formula & symmetry & case & functional & specific surface energy [J/m^2] \\
\hline
ordered Mg$_{0.5}$Hg$_{0.5}$Se (11-20) surface & P3m1 & terminated by MgHgSe$_2$ over MgHgSe$_2$ & r2SCAN+rVV10 & 0.4 \\
Ba3Ag & Cmcm & (001) surface, ending in Ba over BaAg & r2SCAN meta-GGA & 0.3 \\
SrSbSe$_2$F (111) surface & P4/nmm & terminated by a half-occupied layer of F over SbSe & r2SCAN+rVV10 & 0.5 \\
Co$_3$FeS$_4$ (100) surface & P-43m & terminated by a half-occupied layer of Co over 2 S & r2SCAN meta-GGA & 0.4 \\
Cu$_2$MnTi$_3$S$_8$ (0001) surface & R-3m & terminated by a half-occupied layer of Mn over Cu & r2SCAN meta-GGA & 0.6 \\
A15 V$_3$Si (111) surface & - & terminated by a half-occupied layer of V over Si & r2SCAN meta-GGA & 2.6 \\
TiNb$_4$S$_8$ (10-10) surface & P6$_3$/mmc & terminated by a half-occupied layer of Nb over 2 S, 2 S, TiNb$_2$, 2 S, 2 S, 2 Nb and 2 S & r2SCAN meta-GGA & 1.1 \\
Sc$_2$SbTe (100) surface & P4/mmm & terminated by a half-occupied layer of ScSb over ScTe & r2SCAN+rVV10 & 0.9 \\